Within GGA-PBEsol, interstitial C at the asymmetric 35.4° grain boundary (1 -4 1)/(-11 -4 5) (Σ27) in fcc Rh (site ranked 67 of 129 from the most stable by a learned potential, 1.09 solute atoms per nm²) (remark: not checked against measurements) is found to have an E_seg relative to the most stable site in bulk Rh (negative if bound) of -0.06 eV.